Computed values

In2BiSe3S (C2/m)
functional: PBEsol
volume: 28.1 Å³/atom